HfPtAl (P-62c), Au substituting for Pt (9-fold site), 1 in 12 by hybrid DFT (HSE06) -> mean density of states in a window of roughly ±0.4 eV centred on E_F 0.269 states/eV per atom
AlCo7Si8 (P1), close pair by hybrid DFT (HSE06) -> theoretical energy separation between the highest filled and lowest empty states 0.000 eV
Ag3 As1 S4 (I-42m, No. 121) by PET-OMat-S+D3(BJ) (machine-learned potential) -> E_form -0.1 eV per atom
Al6 Cu1 Ni3 Pt2 (Amm2, No. 38), Au substituting for Pt (Au_Pt) (next to 8 Al, 1 Cu, 1 Ni and 4 Pt), on 1 of 4 sublattice sites by DFT (r2SCAN) -> mean density of states in a window of roughly ±0.4 eV centred on E_F 0.291 states/eV per atom